Simulation summary

We ran optB86b-vdW on r²SCAN geometries on dissolved Ru in WSi2 [I4/mmm] (rich limits set by the pure elements or spontaneous vacancies, ignoring other compounds) (remark: the same calculation in r2SCAN missed its lab check; may not be converged with the cell's size; this route is in doubt) and found that its equilibrium activation energy Q for diffusion via W vacancies in the W-rich limit, measured from its lowest-energy site is 9.17 eV and its equilibrium activation energy Q for diffusion via W vacancies in the Si-rich limit, measured from its lowest-energy site is 8.25 eV. When I abstraction from adsorbed cyclo[CH(SiI$_3$)CHCHCHCH] giving adsorbed cyclo[CH(SiI$_2$)CHCHCHCH] and adsorbed I on Ru/Si-terminated CsCl-type RuSi(110) is calculated with RPBE//rev-vdW-DF2 (remark: not checked against measurements), the reaction energy E$_{rxn}$, non-interacting separate adsorbates is -1.21 eV. When the 7-cation-layer unsupported (100) slab of polar Pmn2_1 HfO$_2$ (indices based on a 3.4 × 5.1 × 3.8 Å unit cell, bare surfaces) is calculated with HSE06 on r²SCAN+rVV10 geometries (remark: not checked against measurements; it may have no barrier to the lower form; only metastable; the k-mesh can miss a band edge), the electron affinity E$_{vac}$ − E$_C$ (bulk E$_C$, avg. of both faces) is 0.95 eV. We ran ωB97M-V//ωB97X-D3(BJ) on gaseous BMe2(NMe3) (name: dimethyl(trimethylamine)boron) and found that its cation energy change on optimisation from the neutral molecule's geometry is -0.92 eV. When a C atom (bonded to 3 C, and to Mo of the surface) of intact adsorbed benzaldehyde on adsorbate-free Mo (110) facet (coverage 0.89 × 10¹⁴ cm⁻²) is calculated with PBEsol ΔSCF on r²SCAN+rVV10 geometries (remark: its lab check passed, but had no case like this), the binding energy of the C 1s photoemission line (zero at the Fermi level, calibrated using one measured line) is 284.68 eV. When CoNb$_4$Si [P4/mcc] (r²SCAN geometry) is calculated with LAK + Boltzmann transport with a constant mean free path (remark: the same calculation in r2SCAN missed its lab check), the apparent carrier concentration from the magnitude of the mean Hall coefficient at 295 K is 3.41 ×10²² cm⁻³ and the μ$_{Hall}$/ℓ (T = 295 K, MFP ℓ in nm) is 1.06 cm2/V·s. We ran r²SCAN with semicore states on a Ga atom (bonded to 4 O at 1.82 to 1.90 Å) in melt-quenched amorphous InGaZnO$_4$ (quench rate 270 K/ps) (sample 4, generated by quenching, no defect introduced) (remark: such values missed their lab check; a learned potential made the glass) and found that its ⁷¹Ga NMR quadrupolar coupling parameter C_Q is -19.7 MHz. We ran PBEsol on randomly located nitrogen interstitial defects (N_i) in titanium (Ti) [P6$_3$/mmc] (3.1 defects per 100 lattice sites) and found that its smallest nearest-neighbour separation between nitrogen atoms is 2.95 Å, its d$_{min}$(N–Ti) is 2.03 Å and its smallest nearest-neighbour separation between titanium atoms is 2.80 Å.